Simulation summary

LiNbO3-type MgSiO₃, neutral point defect V_Si, 40-atom cell, from the pure elements / DFT-PBE (remark: doubtful: it includes the strain energy of another functional's geometry) / ΔE_f 13.09 eV